Q: What does LDA give for Sc3AlGaN5 (Cmcm, No. 63) (remark: doubtful: it includes the strain energy of another functional's geometry)?
A: The energy of mixing from Sc3Ga2N5 and Sc3Al2N5 in the I4/mmm structure is -0.697 meV/atom.